Calculations on an ordered monolayer of the amine C6H7N (R-NH2 → RNH2*, R = phenyl) on bare Ta(110) substrate (grafting density 5.21 molecules/nm², 2 per simulation cell) with rev-vdW-DF2 (remark: not checked against measurements; not every molecule is bonded to the surface) yield a reaction energy per molecule (from the uncoated surface and the gas, negative if favourable) of -0.80 eV and a reaction energy per area (from the uncoated surface and the gas, negative if favourable) of -4.2 eV/nm².